[r2SCAN] orthorhombic ZrO₂ [Pnma]: Bader volume averaged over Zr sites = 10.1 Å³, Bader volume averaged over O sites = 12.7 Å³
[r2SCAN] K2S3O6 [Pnma]: NN S–O separation = 1.46 Å, nearest-neighbour S–S distance = 2.09 Å, NN K–O separation = 2.67 Å
[r2SCAN] trigonal NbZrBiO₆ [P3̄1c]: Pugh's ratio B/G = 2.17, speed of sound (longitudinal) = 5.99 km s⁻¹, v_t = 3.20 km s⁻¹, average sound speed v_avg = 3.57 km s⁻¹, T_D = 444 K, minimum phonon thermal conductivity = 1.2 W/mK
[r2SCAN+U shifted to the HSE06 gap] RbMgFeF6 [Imma]: refractive index extrapolated to infinite wavelength = 1.44, electronic contribution to the dielectric constant = 2.07, RI at 589 nm = 1.45, long-wavelength refractive-index anisotropy = 0.010, birefringence at 589 nm = 0.010, Abbe number (ν_d) = 55
[r2SCAN] tetragonal AlVAsO [P4/nmm]: spectral position of the reflectivity minimum = 410 nm, dip reflectance = 40 %
[r2SCAN+rVV10] orthorhombic ULiKTe₃ [Cmcm]: mean Bader charge on potassium atoms = 0.82 e, mean Bader charge on lithium atoms = 0.86 e, mean Bader charge on uranium atoms = 1.79 e, mean Bader charge on tellurium atoms = -1.16 e
[r2SCAN] WPd6Au [P4/mmm]: mean Bader charge on tungsten atoms = 1.22 e, mean Bader charge on palladium atoms = -0.16 e, mean Bader charge on gold atoms = -0.25 e
[r2SCAN] rhombohedral AlMn₂C [R3m]: aluminum electric field gradient (V_zz) = -2.34 ×10²¹ V/m², (V_xx − V_yy)/V_zz at the Al site = 0.00, abs(C_Q) for Al = 8.30 MHz, Al NQR frequency ν_NQR (highest line) = 2.49 MHz, carbon electric field gradient (V_zz) = 0.59 ×10²¹ V/m², (V_xx − V_yy)/V_zz at the C site = 0.00